Computed values

compound	symmetry	case	theory	remark	result
a free-standing (100) film of 8 cation layers cut from anatase (I41/amd) TiO2	-	2×1 cell, with 4 HF taken up on each face per 72 Å² cell	r2SCAN+rVV10	not checked against measurements; sensitive to the arrangement of H; the k-mesh can miss a band edge	electron affinity from the bulk CBM, averaged over both surfaces 5.49 eV
Ga-substituted ZnO (P63mc, Zn-site dopant fraction 6.25%, dopant concentration 2.6×10²¹ cm⁻³)	-	periodic array of neutral dopants, at the undoped r2SCAN lattice, no spin-orbit coupling	LAK on r2SCAN geometries	not checked against measurements	rigid-band E_F − E_CBM of the pure host at equal electron concentration 1.737 eV; rigid-band density of states at the Fermi level of the undoped host at the same electron concentration 3.3e+21 per eV per cm³
CuAl2	I4/mcm	interstitial I, another low site, I takes a site of Al and pushes that atom out, I next to 4 Cu and 12 Al, host Al displaced off the lattice sites, 0.18 Å from the nearest ideal Al site	RPBE on rescaled r2SCAN geometries	not checked against measurements; the small cell strains the interstitial, raising its energy	relative energy (above r2SCAN's most stable site, which has I next to 8 Al and 4 Cu, host Al displaced off the lattice sites; without zero-point energy) -0.11 eV
Si	-	Zn-Sb pair (ZnSi–SbSi), charge 0, spin 1/2, about Cs symmetry, nucleus: Si with 4 Si at 2.35 to 2.36 Å, 3.79 Å from the atom with the most spin, mean of 2 alike, the lower in isotropic coupling's size of 2 such	DD-PBE0 on HSE06 geometries	probably depends on the cell's size; the isotropic part lacks core polarization	Fermi-contact hyperfine coupling a for silicon-29 -4.08 MHz; axial component b of the ²⁹Si hyperfine tensor (A∥ = a + 2b) -2.28 MHz
InGaZnO4 quenched into the amorphous state at 270 K ps⁻¹	-	O atom (bonded to 1 Ga and 3 Zn; to 1 In and 3 Zn without the defect; 2.50 Å from the defect) at an O vacancy (charge 0; the missing O was bonded to 2 In and 1 Ga; nearest metals Ga at 1.1 Å, In at 2.0 Å, In at 3.0 Å, Zn at 3.2 Å and In at 3.6 Å)	HSE06 on r2SCAN geometries	such values missed their lab check; a learned potential made the glass; includes a lasting rearrangement of the glass	C_Q(¹⁷O) 1.74 MHz
amorphous In-Ga-Zn oxide (In:Ga:Zn = 1:1:2)	-	Zn atom (bonded to 4 O; 3.71 Å from the defect) at interstitial H (charge +1; as a hydroxyl; nearest metals Zn at 2.4 Å, Zn at 2.6 Å, Zn at 2.9 Å, In at 2.9 Å and In at 3.4 Å)	LAK on r2SCAN geometries	such values missed their lab check; a learned potential made the glass	nuclear quadrupole coupling constant C_Q of ⁶⁷Zn 27.0 MHz
tetragonal ZrO2:Y,Nb (P42/nmc, 12.5% Y and 12.5% Nb relative to all cations)	-	stress-free, one quasi-random Zr24Y4Nb4O64 cell	r2SCAN+rVV10	-	average QTAIM atomic charge of Y 2.27 e; average QTAIM atomic charge of Zr 2.70 e; average QTAIM atomic charge of Nb 2.83 e; average QTAIM atomic charge of O -1.33 e
AlH2(dmap) adsorbed on Cu(111)	-	dmap: 1-dimethylamino-2-propoxide	r2SCAN+rVV10//rev-vdW-DF2	the same calculation in rev-vdW-DF2 missed its lab check on binding energies; some starts fell apart, so it may be short-lived	harmonic ΔG_ads at 200 °C, 10 Pa -0.77 eV; harmonic ΔG_ads at 300 °C, 10 Pa -0.50 eV; harmonic ΔG_ads at 400 °C, 10 Pa -0.23 eV
B2H6(ads) on bare β-phase Ga2O3(010)	-	coverage 0.73 per nm², intact	HSE06-D3//r2SCAN+rVV10	not checked against measurements; the surface is metastable, as it has a lower form; at best metastable, as a reacted form is lower in r2SCAN+rVV10	adsorption energy, defined as E(adsorbate/surface) − E(surface) − E(free adsorbate) -0.73 eV
gas-phase dissociative ionization e⁻ + Fe(C4H6) → Fe⁺ + 1,3-C4H6 + 2 e⁻	-	ligand: butadiene	B2GP-PLYP-D3(BJ)//ωB97X-D3(BJ)	not checked against measurements; a ground state's spin is unsure	0 K thermochemical threshold energy 8.43 eV
amorphous gallium-zinc oxide (1:1 Ga:Zn)	-	O atom (neighbours Ga at 1.83 Å (which has 4 O), Ga at 1.87 Å (3 O), Zn at 2.04 Å (4 O); 3.02 Å from the defect) at an O vacancy (charge +1; the missing O was bonded to 3 Ga; nearest metals Ga at 1.9 Å, Ga at 2.3 Å, Zn at 2.8 Å, Ga at 3.0 Å and Zn at 3.4 Å)	LAK on r2SCAN geometries	a learned potential made the glass; this form is never the stable one in HSE06	integrated s spin density within the atom's PAW sphere 0.009 electrons; p-projected spin density integrated over the atomic PAW sphere 0.053 electrons
gas-phase dissociative electron attachment e⁻ + GaCpMe → GaMe + Cp⁻	-	-	r2SCAN-D4//ωB97X-D3(BJ)	not checked against measurements	0 K thermochemical threshold energy -0.33 eV
bare W(110) vs. methylated a-SiO2 as a SiOCH model (2.8 nm⁻² Si-CH3, 1.4 nm⁻² OH)	-	initial uptake of bis(ethylcyclopentadienyl)ruthenium after the inhibitor 3-hexyne (100 Pa; a layer with a one-molecule gap in each cell wherever it stays), precursor at 10 Pa	transition-state theory on rev-vdW-DF2//r2SCAN+rVV10 (no better than guessing on published processes)	this method missed its lab check on sticking probabilities; first steps on ideal surfaces, not a film's selectivity; one patch of a glass that a learned potential made; the limits are for a further step that takes 1 s or no time; the slab may have a lower form; this approach missed its lab check on selectivity; uptake on SiOCH may be too high; uptake on W(110) may be too low	lower estimate of log10 of the relative uptake rate, W(110) vs. SiOCH, at T = 150 °C 12.3; upper bound for the uptake rate on W(110) relative to that on SiOCH, as log10, at 150 °C 15.3
SiCl3N(CH3)2 on the Si-terminated PtSi(011) surface (axes b < a < c)	-	-	RPBE//rev-vdW-DF2	the same calculation in rev-vdW-DF2 missed its lab check	energy of adsorption (negative = exothermic) 0.42 eV; E_form relative to CH4, NH3, SiH4, HCl and H2 gases 0.23 eV
Zr (single atom) / free-standing 1L h-BN with divacancy	-	-	rev-vdW-DF2 on r2SCAN+rVV10 geometries	the same calculation in r2SCAN+rVV10 missed its lab check	binding energy at the global-minimum site with respect to the free atom, positive if bound 9.34 eV; energy at the most stable site relative to an adatom on the pristine sheet -8.25 eV
RhAl	No. 221	Mg on the Rh site (MgRh)	RPBE + defect scattering theory	not checked against measurements	specific residual resistivity (dilute limit) 7.83 μΩ cm per at.%
amorphous indium-zinc oxide (1:2 In:Zn)	-	O atom (of those within 4 Å) whose 1s level changes most at interstitial H (charge -1)	r2SCAN ΔSCF	not checked against measurements; a learned potential made the glass; without the cell's charged background, about 0.2 eV higher per unit of positive charge; some sites may ionize in a larger cell; some sites aren't minima in HSE06; some sites include a lasting rearrangement of the glass; most sites probably have a lower form	mean O 1s binding energy of 8 sites minus that of all O atoms in the defect-free film -0.09 eV; O 1s core-level shift (CLS) from the mean O 1s BE of the defect-free film, minimum across 8 sites -0.49 eV; O 1s core-level shift (CLS) from the mean O 1s BE of the defect-free film, maximum across 8 sites 0.33 eV
amorphous SiO2	-	one NH3 molecule, at one cell's lowest site, centred 2.28 Å from the nearest atom of the undisturbed glass, closest contact N to Si 2.03 Å	r2SCAN+rVV10	not checked against measurements; a learned potential made the glass	incorporation energy relative to the isolated gas species (negative if bound) -0.74 eV; solution-energy zero-point correction ΔE_ZPE 0.16 eV
gas-phase dissociative ionization e⁻ + W(tBu)Cl5 → W(tBu)Cl4 + Cl⁺ + 2 e⁻	-	-	B2GP-PLYP-D3(BJ)//ωB97X-D3(BJ)	not checked against measurements	0 K thermochemical threshold energy 14.97 eV
loss of one I atom from adsorbed MoI2 to the surface, forming MoI* and I*, on Si-terminated Mo3Si(110)	-	-	harmonic transition-state theory on RPBE//rev-vdW-DF2	-	log10(k_f/s⁻¹) at 200 °C 9.2; log10(k_f/s⁻¹) at 300 °C 9.8; log10(k_f/s⁻¹) at 400 °C 10.2; log10 of the reverse rate coefficient in s⁻¹ per surface site at 300 °C, for unit coverages of the reacting species 11.3
amorphous In-Ga-Zn oxide (In:Ga:Zn = 1:2:1)	-	O atom (neighbours Ga at 1.86 Å (which has 5 O), Zn at 1.95 Å (4 O), In at 2.08 Å (5 O); 3.62 Å from the defect) at an O vacancy holding one H (charge -1; as H on metal; the missing O was bonded to 1 In, 2 Ga and 1 Zn; nearest metals Zn at 1.8 Å, In at 2.2 Å, Ga at 2.4 Å, Ga at 3.1 Å and Zn at 3.4 Å)	LAK ΔSCF on r2SCAN geometries	not checked against measurements; a learned potential made the glass; it may ionize in a larger cell; metals trap two of the electrons, and in HSE06 such forms are almost never as stable as charge +1; without the cell's charged background, about 0.2 eV higher per unit of positive charge	O 1s core-level shift (CLS) from the mean O binding energy in the pristine film -0.79 eV
the gas-phase reaction Cr(dmamp)3 → Cr(dmamp)2 + dmamp	-	dmamp: 1-dimethylamino-2-methyl-2-propoxo	ωB97M-V//PBE0-D3(BJ)	not checked against measurements	ΔH_diss(298 K) of the bond 297.0 kJ/mol; free energy change ΔG for the reaction at 298 K, 1 bar 219 kJ/mol; free energy change ΔG for the reaction at 500 K, 1 bar 167 kJ/mol; free energy change ΔG for the reaction at 700 K, 1 bar 116 kJ/mol
Si-doped polar orthorhombic (Pca2_1) ZrO2 with Si on 3.12% of the cation sites and uncompensated vacancies on 3.12% of the O sites	-	stress-free, one quasi-random Zr31SiO62 cell, uniform polarization reversal with oxygen crossing the cation planes, through Pbcm	HSE06 on r2SCAN+rVV10 geometries	-	calculated energy band gap (at the transition state) 1.90 eV
amorphous SiC:H dielectric whose H atomic fraction is 42% (represented by Si40C44H60)	-	one HCl molecule, at one cell's lowest site, centred 2.29 Å from the nearest atom of the undisturbed glass, closest contact H to C 1.70 Å, at rest	r2SCAN+rVV10	the glass is a bond-switching model; for the intact gas, which may also react with the glass	highest harmonic vibrational wavenumber of the guest in the rigid glass 2000 cm⁻¹; 2nd highest guest harmonic frequency in the frozen-host approximation 720 cm⁻¹; 3rd highest harmonic frequency from the guest-only partial Hessian 620 cm⁻¹; 4th highest harmonic frequency from the guest-only partial Hessian 210 cm⁻¹; 5th highest harmonic frequency from the guest-only partial Hessian 110 cm⁻¹; 6th highest harmonic frequency from the guest-only partial Hessian 50 cm⁻¹
aluminum occupying nickel sites at a Σ7 (321)/[-111] symmetrical tilt boundary in NiAl with the CsCl structure	-	1.09 solute atoms per nm²	RPBE	not checked against measurements	minimum E_seg with respect to an equivalent bulk NiAl site (negative if bound) -0.85 eV
anatase polymorph of TiO2 with 1 Be and 1 W incorporated substitutionally at Ti sites for every 8 formula units	-	lowest arrangement found, stress-free, space group P1, the ideal anatase cell's axes a ≤ b	DFT (LDA)	not checked against measurements; the cell is polar, so this may be a frozen ferroelectric's response; includes local shifts around the defects	P_ionic from formal oxidation states 11.9 μC cm⁻²
Co(cyclo[C(CHCH3)CHCHCHCH])(EtCp) adsorbed on Co(0001)	-	-	RPBE//rev-vdW-DF2	the same calculation in rev-vdW-DF2 missed its lab check	formation energy relative to Co(s), CH4(g) and H2(g) 18.26 eV
Ru	No. 194	Pd solute atom at an Ru lattice site near the I2 SF on (0001)	DFT-r2SCAN	this method missed its lab check; the reference site may not be converged	change in fault energy per 1% of sites, estimated for a dilute random solid solution -19.0 mJ/m²
gaseous FeCl(CO)2	-	name: dicarbonylchloroiron	ωB97M-V without VV10//ωB97X-D3(BJ)	not checked against measurements; a ground state's spin is unsure	mean static electronic polarisability 11.7 Å^3
amorphous HfO2 with 6.7 OH per nm²	-	reaction O-H* + Hf(MeCp)2Me(OMe) → O-Hf(MeCp)2(OMe)* + CH4 (Hf(MeCp)2Me(OMe) = methoxo(methyl)bis(methylcyclopentadienyl)hafnium) at a full inhibitor layer of aniline (bound by aniline + OH* → C6H6N* + H2O; 4.2 per nm²), less one molecule per cell,, 1.19 nm² cell	optB88-vdW//r2SCAN+rVV10	not checked against measurements; a surface atom is drawn up, over an unknown barrier; an unconfirmed saddle; one patch of a glass that a learned potential made	transition-state energy referenced to the reactants at infinite separation 1.19 eV; energy barrier with respect to the adsorbed state 2.32 eV; change in transition-state energy on inhibition, inhibited minus uninhibited, most favourable site on each surface 1.84 eV
amorphous In-Ga-Zn oxide (In:Ga:Zn = 1:4:1)	-	In atom (bonded to 6 O; 3.81 Å from the defect) at an O vacancy holding two H (charge +2; as one H on metal and a hydroxyl; the missing O was bonded to 1 In and 2 Ga; nearest metals Ga at 1.6 Å, Ga at 2.0 Å, In at 2.6 Å, Ga at 3.2 Å and Ga at 3.3 Å)	HSE06 on r2SCAN geometries	such values missed their lab check, which had only other elements; a learned potential made the glass	C_Q(¹¹⁵In) -206 MHz
initially bare AlN(10-10), after replacing 1.1 N per nm² by 3 F each	-	0.93 nm² cell	rev-vdW-DF2//r2SCAN+rVV10	-	vacuum level shift relative to the unmodified surface, referenced to the electrostatic potential deep in the slab 1.16 eV